DFT results

Crystal  System  Theory  Remark  log10 θ_eq of the intact molecule at 250 °C, neglecting reactions
a-HfO₂ (6.7 OH/nm²)  HfCl4 adsorbed on a full inhibitor layer of pivalic acid (bound by tBuCOOH + OH* → C5H9O2* + H2O; 3.3 per nm²), less one molecule per cell,, at a gas pressure of 10 Pa, in a 1.19 nm² simulation cell  transition-state theory on optB88-vdW//r2SCAN+rVV10  not checked against measurements; one patch of a glass that a learned potential made; with estimated vibrations  0.0
clean Ru(0001)  tricarbonyl(trimethylenemethane)ruthenium adsorbed on a full inhibitor layer of butyl(dimethylamino)dimethylsilane (bound by SiMe2(nBu)(NMe2) → SiC8H20N* + ½ H2; 1.9 per nm²), at a gas pressure of 10 Pa, in a 1.57 nm² simulation cell  transition-state theory on rev-vdW-DF2//r2SCAN+rVV10  not checked against measurements; it binds more strongly between the inhibitors; with estimated vibrations  -12.6
OH/H-terminated Si(100)-(2×1) (one of each per dimer, all OH on the same side of the dimer row)  tetrakis(ethylmethylamido)hafnium adsorbed, at a gas pressure of 10 Pa, in a 1.18 nm² simulation cell  transition-state theory on optB88-vdW//r2SCAN+rVV10  not checked against measurements; crowded by its periodic images  -4.4
TiN (100), bare  diethylzinc adsorbed on a full inhibitor layer of butanethiol (bound by BuSH → C4H9S* + ½ H2; 5.6 per nm²), at a gas pressure of 10 Pa, in a 1.78 nm² simulation cell  transition-state theory on r2SCAN+rVV10  not checked against measurements; its electronic state is in doubt; the reference layer relaxed to a lower form; with estimated vibrations  -9.7